bare Cu(111) versus amorphous TiO2 with 4.1 OH per nm², initial uptake of bis(cyclopentadienyl)dimethylhafnium with no inhibitor, precursor at 10 Pa
functional: transition-state theory on rev-vdW-DF2//r2SCAN+rVV10 (no better than guessing on published processes)
remark: this method missed its lab check on sticking probabilities; first steps on ideal surfaces, not a film's selectivity; one patch of a glass that a learned potential made; the limits are for a further step that takes 1 s or no time; this approach missed its lab check on selectivity; uptake on Cu(111) may be too high
lower limit of log10 r_uptake(Cu(111)) − log10 r_uptake(TiO₂) at 150 °C: -12.9
lower limit of log10 r_uptake(Cu(111)) − log10 r_uptake(TiO₂) at 250 °C: -11.2
lower limit of log10 r_uptake(Cu(111)) − log10 r_uptake(TiO₂) at 350 °C: -9.4
maximum log10 ratio of uptake rates, Cu(111) over TiO₂, at 150 °C (upper bound): -7.2
maximum log10 ratio of uptake rates, Cu(111) over TiO₂, at 250 °C (upper bound): -6.4
maximum log10 ratio of uptake rates, Cu(111) over TiO₂, at 350 °C (upper bound): -5.4